First-principles data

compound; system; functional; remark; transition level above valence band of orthorhombic Hf0.5Zr0.5O2 (+2/0) [eV]
an O vacancy near the interface of orthorhombic Hf0.5Zr0.5O2(100) on amorphous Al2O3; 0.1 Å into the orthorhombic Hf0.5Zr0.5O2 from interface 2, at a site bonded to 1 Al + 1 Hf + 1 Zr; DFT (r2SCAN); "one site in one model; the same calculation in HSE06 missed its lab check"; 3.50